| Formula | Space group | Method | Result |
|---|---|---|---|
| Ca1 S3 Zr2 | P-3m1, No. 164 | r2SCAN+rVV10 | volume 19.3 Å³/atom |
| ThNbGe | P4/nmm | r²SCAN | phonon-limited resistivity at 300 K along the best direction in r2SCAN 16.35 μΩ cm; ratio of the highest to the lowest resistivity by direction in r2SCAN 3.56; phonon-limited resistivity at 77 K by Ziman's formula in r2SCAN 3.79 μΩ cm; rise of the phonon-limited resistivity with temperature at 300 K in r2SCAN 0.36 % per K; Drude lifetime of the electrons at 300 K in r2SCAN 14.5 fs; plasma energy in r2SCAN 3.96 eV |